First-principles data

DFT-r2SCAN run on orthorhombic Co2ScGeC in No. 63 finished: elastic constant (C11) = 255 GPa, elastic constant (C12) = 149 GPa, elastic constant (C13) = 119 GPa, elastic constant (C22) = 284 GPa, elastic constant (C23) = 106 GPa, elastic constant (C33) = 340 GPa
r²SCAN+U run on Sr3MnHf2O9 in P-3m1 finished: electron mass (in the ab plane) = 2.6 m_e, electron mass (along c) = 2.5 m_e
DFT-r2SCAN run on monoclinic Ga2Au3Y in No. 12 finished: mean Bader charge (Y) = 1.80 e, mean Bader charge (Au) = -0.80 e, mean Bader charge (Ga) = 0.30 e
r²SCAN+U run on monoclinic Ti4La3CaO12 in No. 6 finished: density = 5.70 g/cm³
r²SCAN+U run on NiRhF6 in P312 finished: energy above hull = 15 meV/atom, density = 4.99 g/cm³
DFT-r2SCAN run on orthorhombic Pd3Se2 in No. 63 finished: bulk modulus = 128 GPa
DFT-r2SCAN run on rhombohedral GaNiCo2Sc4 in No. 166 finished: mean Bader charge (Sc) = 1.46 e, mean Bader charge (Co) = -1.34 e, mean Bader charge (Ni) = -1.64 e, mean Bader charge (Ga) = -1.51 e
r²SCAN+rVV10 run on orthorhombic Ba4TeSe2S in No. 74 finished: distance to the next valence band = 0.00 eV
r²SCAN+U run on orthorhombic MoLaO4 in No. 63 finished: net moment = 0.00 μB/atom
DFT-r2SCAN run on Ca3Pd2Au7 in R-3m finished: mean Bader basin volume (Ca) = 14.3 Å³, mean Bader basin volume (Pd) = 19.5 Å³, mean Bader basin volume (Au) = 23.1 Å³
r²SCAN+rVV10 run on monoclinic Sn2AuSe4 in No. 9 finished: unscreened plasma energy of free electrons = 2.60 eV, least unscreened plasma energy over polarisations = 2.28 eV, lowest plasmon = 16.24 eV, sunlight absorbed by an opaque piece = 64 %, daylight through a 10 nm film = 49 %, width of hyperbolic range = 0.00 eV
DFT-r2SCAN run on Mg4Ag3Sn in R-3m finished: resistivity times mean free path along worst axis = 12.8 ×10⁻¹⁶ Ω m²